| compound | space group | case | functional | remark | avg. Fermi velocity v$_{F}$ [10⁵ m/s] |
|---|---|---|---|---|---|
| LaScS$_{2}$ | R3m | in the unit cell of LaYS$_{2}$ | AM05 | doubtful | 3.207 |
| AgZn3 | I4/mmm | - | HSE06 | doubtful | 11.17 |
| YZrLi2 | Fm-3m | on the lattice of YZrZn2 | r2SCAN+D3(BJ)-ATM | doubtful | 2.494 |
| LaYAl$_{2}$ | P4/mmm | - | r2SCAN | doubtful | 4.848 |